DFT results

Task: estimate the DFT-HSE06 result for Zn4CdTe4S (#82).
Answer: calculated band gap 2.04 eV

Task: estimate the vdW-DF-cx result for NbSr2O4 (#139) (uniaxial strain ε = +2% along [110]).
Answer: average DOS within approximately ±0.2 eV of the Fermi level 0.426 states/eV per atom, strain energy per atom 2.275 meV/atom and uniaxial stress (tension positive) 2.554 GPa

Task: estimate the vdW-DF2 result for BaMg3O4 (Pm-3m) (remark: doubtful: the gap is so narrow that the bands may be inverted).
Answer: average electron effective mass 0.19 mₑ

Task: estimate the SCAN0 result for Ge2NiF6 (P-3).
Answer: calculated band gap 6.49 eV

Task: estimate the HSEsol result for TiZr3O8 (#215).
Answer: calculated direct band gap 5.098 eV

Task: estimate the DFT-r2SCAN result for MgZrNi2 (Fm-3m) (+2.25% shear strain between [001] and [110]).
Answer: average DOS within approximately ±0.2 eV of the Fermi level 0.689 states/eV per atom, average Fermi velocity 4.791 10⁵ m/s, strain energy per atom 1.631 meV/atom and shearing stress (τ) 1.506 GPa

Task: estimate the PET-OMat-S (machine-learned potential) result for LaScCo4Ni2C2 (I4/mmm) (remark: doubtful: the cell and its end members may not have kept one structure).
Answer: mixing energy relative to ScCo2NiC and LaCo2NiC in the P4/mmm structure 15.60 meV/atom

Q: What does r2SCAN+D3(BJ) give for Ba2InO3Br (P4/nmm) (+1% biaxial strain in the (001) plane)?
A: The strain energy per atom is 1.881 meV/atom and the half-trace of the in-plane stress tensor (compression negative) is 1.500 GPa.

Task: estimate the rVV10 result for Au6PdCd (#139) (at 2 GPa).
Answer: calculated band gap 0.00 eV

Task: estimate the PBEsol+DMFT result for TaVMo2 (C2/m).
Answer: max. long-lived d moment (PM state) 0.247 Bohr magnetons, largest instantaneous d-electron local moment 1.871 Bohr magnetons and quasiparticle mass enhancement 1.167

Q: What does DFT-PBEsol give for Au6PdAg (#139)?
A: The atomic volume is 16.6 A^3/atom.

Q: What does DFT-HSE06 give for AlCuIrNb (#216)?
A: The min. optical phonon freq. at Γ (imag. as negative) is 107.3 cm⁻¹.

Q: What does DFT-HSE06 give for CuCdGe2P4 (#82) (remark: doubtful: it includes the strain energy of another functional's geometry)?
A: The formation energy is -0.05 eV/atom.

Task: estimate the DFT-PBEsol result for CdHg2S3 (P3m1) (remark: without LO-TO splitting).
Answer: highest Γ-point phonon frequency 283 cm⁻¹

Task: estimate the BEEF-vdW result for SnCd2SiAs4 (#121) (uniaxial strain ε = +3.6% along [100]).
Answer: average DOS within approximately ±0.2 eV of the Fermi level 0.153 states/eV per atom, strain energy per atom 4.194 meV/atom and uniaxial stress (tension positive) 1.452 GPa

Task: estimate the DFT-r2SCAN result for Zr2CuSb3 (#115).
Answer: average DOS within approximately ±0.2 eV of the Fermi level 0.489 states/eV per atom